| formula | space group | method | DD-r2SCANH minimum direct gap minus fundamental gap [eV] |
|---|---|---|---|
| BiInO3 | Pnma | DD-r2SCANH with spin-orbit coupling | 0.12 |
| tetragonal WBa2O5 | #99 | DD-r2SCANH with spin-orbit coupling | 0.15 |